First-principles data

TiMo7 (P4/mmm), (100) surface by r²SCAN -> surface energy σ 2.96 J m-2